Pd2AuSn4 (space group C2/m) was studied in PET-MAD-S 1.6 (machine-learned potential), where its volume equals 22 Å³/atom.